DFT results

According to SG4, BaTl2MoWO8 in #160 (remark: doubtful: the cell and its end members may not have kept one structure) has an energy of mixing from BaTl2Mo2O8 and BaTl2W2O8 in the R-3m structure of 0.137 meV/atom.